an N dangling bond (backed by two Ga and one Al) with added F near the interface of Si3N4 on the polar faces of Al0.25Ga0.75N (1.1 Å into the Al0.25Ga0.75N from interface 2, the N face, (000-1), of Al0.25Ga0.75N against Si3N4) was studied in hybrid DFT (HSE06) (remark: one site in one model; the site was built around H, so may be tight; a lower structure may be missing; the passivant doesn't stay bonded at the defect; the defect moves or rebonds away from this site; its depth differs with its charge; not checked against measurements), where its passivation energy ΔE_pass w.r.t. molecular F2 at EF − E_VBM = Eg/2 in Al0.25Ga0.75N (< 0 if exothermic) equals -2.10 eV and its ΔEr of passivation by HF releasing 1/2 H2 (ΔEr < 0 exothermic), EF = midgap of Al0.25Ga0.75N equals 0.80 eV.

aluminum substituting for gallium together with added fluorine near the amorphous HfO2/amorphous InGaZnO4 interface (distance from interface 1 into the amorphous InGaZnO4: 1.0 Å) was studied in DFT (r2SCAN) (remark: one site in one model; the passivant doesn't stay bonded at the defect; includes a wider rearrangement of the stack; not checked against measurements), where its reaction energy of passivation with F2 as the atomic reservoir, EF at midgap of amorphous InGaZnO4 (negative if exothermic) equals -2.14 eV and its reaction energy of passivation by HF with release of 1/2 H2, Fermi level at midgap of amorphous InGaZnO4 (negative = exothermic) equals 0.68 eV.

Sn on In's site with added F near the interface of amorphous HfO2 on amorphous In2O3 (6.6 Å into the amorphous In2O3 from interface 1) was studied in DFT (r2SCAN) (remark: one site in one model; the passivant doesn't stay bonded at the defect; includes a wider rearrangement of the stack; not checked against measurements), where its reaction energy of passivation with F2 as the atomic reservoir, EF at midgap of amorphous In2O3 (negative if exothermic) equals -2.08 eV and its reaction energy of passivation by HF with release of 1/2 H2, Fermi level at midgap of amorphous In2O3 (negative = exothermic) equals 0.73 eV.